Computed values

Ag3Sn2Si3P6 (I-43m), Ge on P's site by r2SCAN with HSE06 band edges -> transition level above valence band (0/-1) 0.02 eV, transition level below conduction band (0/-1) 0.49 eV
Al7S10 (R32) by r2SCAN meta-GGA -> nearest neighbours (Al–S) 2.19 Å
Sr3P14 (P21/c), Se substituting for P (Se_P), site 4e at 0.43 0.55 0.82 by r2SCAN with HSE06 band edges (remark: further charges may be stable) -> emission width at 300 K (hole capture at charge 0) 0.43 eV
Sc2V2O7 (P-1), (001) surface, ending in O over ScO, from the bulk band edges by HSE06 hybrid DFT -> ionization energy 5.64 eV